First-principles data

Q: What does revPBE give for the (11-20) surface of GaAlBAs₃ in #156 (t_film = 7.7 Å)?
A: The ionisation energy is 5.00 eV.

Q: What does LDA give for the (110) surface of zinc-blende SiGe in F-43m (9.8 Å film, hydrogen-capped)?
A: The ionisation energy is 4.31 eV.

Q: What does PBE+D3(BJ) give for a two-dimensional (2D) nanosheet of PbF₄ in #139 (1-layer)?
A: The ionisation energy is 10.51 eV.

Task: estimate the GGA-PBEsol result for the (11-20) surface of Ga₂NAs in #156 (t_film = 5.4 Å).
Answer: ionisation energy 5.17 eV

Q: What does GGA-PBE give for the (010) surface of GaAlN2 in Cm (6.3 Å film)?
A: The ionisation energy is 5.86 eV.

Task: estimate the GGA-PBE result for a neutral H vacancy in a sheet of ZnH2O2 (35-atom cell) (remark: doubtful).
Answer: ionisation energy 3.83 eV

Q: What does GGA-PBE give for a two-dimensional (2D) nanosheet of Sn₃Se₄S₂?
A: The ionisation energy is 6.16 eV.

Q: What does GGA-PBE give for the (100) surface of beta-GaAlO₃ (t_film = 11.7 Å)?
A: The ionisation energy is 6.86 eV.

Q: What does LDA give for the (11-20) surface of GeSi₂ in #164 (5.8 Å film with H-terminated surfaces)?
A: The ionisation energy is 4.83 eV.

Task: estimate the GGA-PBEsol result for the (10-11) surface of Sc₂O₃ in #167 (t_film = 6.6 Å).
Answer: ionisation energy 7.78 eV

Task: estimate the LDA result for a sheet of GeSb2STe3 in R3m (2 layers) (remark: doubtful).
Answer: ionisation energy 4.27 eV

Task: estimate the HSE06@PBE result for a sheet of PbSnO2 in P4mm (2 layers) (remark: doubtful).
Answer: ionisation energy 6.02 eV

Q: What does LDA give for the (100) surface of Pb₂SSe in #31 (t_film = 4.3 Å)?
A: The ionisation energy is 5.04 eV.

Q: What does GGA-PBEsol give for the (10-10) surface of wurtzite CdTe in #186 (t_film = 4.0 Å)?
A: The ionisation energy is 5.33 eV.
As measured, CdTe (F-43m) has an ionisation energy of 5.78 eV.

Q: What does HSE06@PBE give for a two-dimensional (2D) nanosheet of Ge₂PBr in #31 (2 monolayers)?
A: The ionisation energy is 5.72 eV.

Q: What does HSE06@PBE give for the (010) surface of NaLiS2 in C2/m (9.2 Å film)?
A: The ionisation energy is 5.59 eV.

Q: What does GGA-PBE give for the (100) surface of CdSn₂O₃ in #12 (t_film = 9.1 Å)?
A: The ionisation energy is 4.49 eV.

Task: estimate the HSE06@PBE result for a sheet of GeP in C2/m (2 layers).
Answer: ionisation energy 5.16 eV

Task: estimate the GGA-PBE result for a two-dimensional (2D) nanosheet of W₂Se₃Te in #12 (2 monolayers).
Answer: ionisation energy 4.44 eV

Q: What does GGA-PBEsol give for a neutral tellurium vacancy (site 1 of 6) in a sheet of Bi₃SbTe₆ (20-atom host supercell)?
A: The ionisation energy is 4.88 eV.

Q: What does HSE06 give for the (11-20) surface of AuCrS₂ in #166 (t_film = 7.1 Å)?
A: The ionisation energy is 6.03 eV.

Task: estimate the GGA-PBEsol result for the (11-20) surface of CuNbO3 in R-3c (10.3 Å film).
Answer: ionisation energy 5.68 eV

Task: estimate the PBE0@PBE result for a two-dimensional (2D) nanosheet of Ge₂TeSe in #26 (2 monolayers) (remark: doubtful: the cells may differ in a second way, such as a distortion that only some of them made, so their differences needn't come from the stated change).
Answer: ionisation energy 4.66 eV

Task: estimate the GGA-PBE result for the (100) surface of t-ZrO₂ (t_film = 3.6 Å).
Answer: ionisation energy 6.10 eV

Task: estimate the PBE+D3 result for the (11-20) surface of Ge₃Si in #160 (9.8 Å film with H-terminated surfaces).
Answer: ionisation energy 4.34 eV

Q: What does PW91 give for the (11-20) surface of InGa₂PAs₂ in #156 (t_film = 8.1 Å)?
A: The ionisation energy is 5.12 eV.

Task: estimate the GGA-PBE result for the (11-20) surface of CaHfO₂F₂ in #160 (t_film = 5.5 Å).
Answer: ionisation energy 7.14 eV

Task: estimate the LDA result for a two-dimensional (2D) nanosheet of InS in #160 (4 monolayers).
Answer: ionisation energy 6.08 eV

Task: estimate the GGA-PBE result for the (10-10) surface of wurtzite ZnS in P63mc (6.7 Å film).
Answer: ionisation energy 6.02 eV
Experiment gives ZnS (phase not stated) an ionisation energy of 7.5 eV.

Task: estimate the GGA-PBEsol result for a two-dimensional (2D) nanosheet of BN (biaxially strained in-plane by +1.6%).
Answer: ionisation energy 5.95 eV

Q: What does GGA-PBEsol give for a two-dimensional (2D) nanosheet of Sn₃SeS₂O₃ (remark: doubtful)?
A: The ionisation energy is 6.32 eV.

Task: estimate the GGA-PBE result for the (11-20) surface of Sn2GeSi in R3m (6.5 Å film, hydrogen-capped).
Answer: ionisation energy 4.74 eV